the (110) ZrFe₄Si₂ surface (Pnnm) (slab: large) was studied in learned potential, on a structure that it relaxed and DFT didn't, where its MLIP adsorption energy of COOH at the MLIP-relaxed geometry, without DFT relaxation equals -1.93 eV, its MLIP adsorption energy of HCOO at the MLIP-relaxed geometry, without DFT relaxation equals -3.29 eV and its COOH adsorption energy minus HCOO adsorption energy from a machine learning potential on its own optimised structure without DFT reoptimisation equals 1.355 eV.
the (101̄) Ni₅O₆ surface (C2/m) (slab: large) was studied in learned potential, on a structure that it relaxed and DFT didn't, where its MLIP adsorption energy of COOH at the MLIP-relaxed geometry, without DFT relaxation equals -1.91 eV, its MLIP adsorption energy of HCOO at the MLIP-relaxed geometry, without DFT relaxation equals -0.50 eV and its COOH adsorption energy minus HCOO adsorption energy from a machine learning potential on its own optimised structure without DFT reoptimisation equals -1.404 eV.